Simulation summary

| formula | functional | r(Re–F) of the reacting bond in the first reactant [Å] | Mayer bond order of the first reactant's reacting rhenium–fluorine bond | Hirshfeld charge of Re in the first reactant [e] | separation between the Al and C atoms of the second reactant's reacting bond [Å] | Mayer bond order of the reacting Al-C bond in the second reactant | charge on the aluminum centre in the second reactant by Hirshfeld partitioning [e] |
|---|---|---|---|---|---|---|---|
| homogeneous gas reaction in which ReF6 and Al(CH3)3 swap ligands to yield Re(CH3)F5 and Al(CH3)2F | ωB97X-D3(BJ) | 1.82 | 1.07 | 0.92 | 1.96 | 1.05 | 0.59 |